crystal; space group; system; functional; remark; result
Mn4NiO8; No. 12; -; r²SCAN+U; -; formation energy from the elements -1.78 eV atom⁻¹
RuFe3Y2(02-21) surface; No. 166; -; r²SCAN; -; surface energy σ 1.62 J m-2
ZnPtCrO3; R3m; -; r²SCAN+U; the magnetic order is undecided; "largest atom-resolved magnetic moment 2.47 μB; saturation magnetization 0.25 T; absolute DOS spin polarization at EF 2 %; ferromagnetic stabilization energy relative to the lowest competing magnetic order -1 meV per magnetic atom"
NiYBaO4; No. 12; -; HSE; -; "theoretical minimum vertical gap between the valence and conduction bands 2.29 eV; density 6.23 g/cc"
Sc3GeSe2; Immm; (105) surface; r²SCAN; -; work function φ 3.28 eV
Sc4Si3; No. 15; -; r²SCAN; the magnetic order is undecided; net magnetic moment μ 0.14 μB/atom
Zr2MoO6; P-1; -; r²SCAN+U; the magnetic order is undecided; "largest atom-resolved magnetic moment 1.15 μB; saturation magnetization 0.23 T; ferromagnetic stabilization energy relative to the lowest competing magnetic order 0.0 meV per magnetic atom"
GeV3OS4; P-1; -; r²SCAN+rVV10; -; "largest atom-resolved magnetic moment 1.88 μB; saturation magnetization 0.00 T; ferromagnetic stabilization energy relative to the lowest competing magnetic order -49 meV per magnetic atom"
MoRuIn2Se6; No. 14; -; r²SCAN+rVV10; -; "density 6.42 g/cc; energy relative to competing phases 68 meV/atom; cohesive energy (E_coh) 4.00 eV atom⁻¹"
CaF2-type platinum dialuminide; -; -; r²SCAN; -; incompressibility 143 GPa
Ru3FeCaKP4; No. 25; -; r²SCAN; -; V/N 17.8 A^3/atom
Zn4PF5; No. 4; -; r²SCAN+rVV10; -; V/N 13.8 A^3/atom